DFT results

Compound	Symmetry	Case	Functional	Remark	Result
CsCr5S8	C2/m	neutral He interstitial, 28-atom cell	SOGGA	not the ground state	net spin magnetic moment per cell 30 μB; maximum local spin moment 2.935 μB
HfCoAl2	P4/mmm	Ta substituting for Hf, 1 in 8	HSE12s	doubtful	net spin magnetic moment per cell 14.55 μB
Al2MgSe4	#111	As_Se, 1 of 16 replaced	DFT (r2SCAN)	-	net spin magnetic moment per cell 1 μB; maximum local spin moment 0.417 μB
ordered Ba0.5Sr0.25Ca0.25Te	#10	Bi_Te (next to 3 Ba, 2 Ca and 1 Sr), 1 of 16 replaced	DFT-PBEsol	doubtful: the moment doesn't fit the electron count, so bands are partly filled on this k-mesh	net spin magnetic moment per cell 0.866 μB; maximum local spin moment 0.356 μB